Computed values

* O-vacancy–N complex near the interface of non-crystalline Al₂O₃ on ZnO(11-20), within ZnO, 0.5 Å from interface no. 1: HSE06 (remark: one site in one model; shallow levels aren't counted; the defect moves or rebonds away from this site; includes a wider rearrangement of the stack; a more oxidized form may be more stable; a charge that is stable in HSE06 wasn't tried in r2SCAN; its depth differs with its charge) equilibrium trap charge state with the Fermi level at E_v of ZnO 5 e, stable charge q at the ZnO conduction-band edge Fermi level position -1 e